Calculated properties

With DFT (r2SCAN), we obtain for P substituting for Ni at the (110) twin boundary in MnP-type NiSi (substituting for Ni 1.3 Å from the boundary plane, one solute atom per 0.68 nm²) (remark: not checked against measurements) a segregation energy from a substitutional site in bulk NiSi (negative if bound) of -0.22 eV.